Formula; Symmetry; Case; Theory; Remark; Result
MgMo2O2(PO4)2; P1, #1; -; r2SCAN+U and HSE06; -; "largest shear thickness coupling k2 3.2 %; largest clamped film e31f 0.70 C/m²; largest harvesting figure 3.4 GPa"
MgInSb; Pnma; at 300 K; r2SCAN+rVV10; -; "lattice thermal conductivity within one 100 nm grain (a) 0.38 W/(m K); lattice thermal conductivity within one 100 nm grain (b) 0.56 W/(m K); lattice thermal conductivity within one 100 nm grain (c) 0.51 W/(m K)"
Yb4Mg4Fe3H22; P-43m, #215; holes in the valence band; r2SCAN with spin–orbit coupling; "The undoped crystal's own electrons and holes change the coefficient by 10 μV/K or more up to 10²¹ per cm³ at 300 K, up to 10²¹ at 600 K and up to 10²¹ at 900 K, and the second set's often at heavier doping and lower temperature too. Those values, of which some even have their sign reversed, hang on the gap, and on giving electrons and holes the same relaxation time. r2SCAN can close a real gap. HSE06 gives these bands a gap of 1.35 eV; The holes are so heavy that they may hop rather than move in bands, which the calculation assumes"; "Seebeck coefficient at 300 K (doping 1e+18 per cm³) -102 μV/K; Seebeck coefficient at 300 K (doping 1e+19 per cm³) -102 μV/K; Seebeck coefficient at 300 K (doping 1e+20 per cm³) -104 μV/K; Seebeck coefficient at 300 K (doping 1e+21 per cm³) -119 μV/K"
Na2ZnAlF7 weberite; -; negative charge carriers (e⁻); HSE06 with spin–orbit coupling; -; "highest power factor over relaxation time (300 K) 3.1 ×10¹⁰ W/(m K² s); highest power factor over relaxation time (600 K) 8.7 ×10¹⁰ W/(m K² s); highest power factor over relaxation time (900 K) 16 ×10¹⁰ W/(m K² s)"
SrLaPSe; R3m; -; r²SCAN; signs depend on the cell's orientation; "second-harmonic coefficient (d22) 7.55 pm/V; second-harmonic coefficient (d31) -7.07 pm/V; second-harmonic coefficient (d33) -6.96 pm/V"
Sc5Si3; P6_3/mcm, #193; -; r²SCAN; -; "resistivity rise at 300 K 0.38 % per K; resistivity at 77 K 12 μΩ cm; resistivity of 8nm wire along best of three axes at 300 K 120 μΩ cm; current weighted mean free path at 300 K 3.7 nm; Drude lifetime at 300 K 16 fs; electronic thermal conductivity by Wiedemann Franz at 300 K 7.9 W/(m K)"
ZrP2; Pnma; -; HSE06 with spin–orbit coupling; -; "undoped conductivity over relaxation time (c, 300 K) 51 ×10¹⁸ per Ω m s; undoped conductivity over relaxation time (c, 600 K) 52 ×10¹⁸ per Ω m s; undoped conductivity over relaxation time (c, 900 K) 54 ×10¹⁸ per Ω m s"
C16H16I2O14Zn2; C2, #5; negative charge carriers (e⁻); r2SCAN with spin–orbit coupling; The electrons are so heavy that they may hop rather than move in bands, which the calculation assumes; "Seebeck coefficient at 600 K (doping 1e+18 per cm³) -723 μV/K; Seebeck coefficient at 600 K (doping 1e+19 per cm³) -525 μV/K; Seebeck coefficient at 600 K (doping 1e+20 per cm³) -325 μV/K; Seebeck coefficient at 600 K (doping 1e+21 per cm³) -109 μV/K"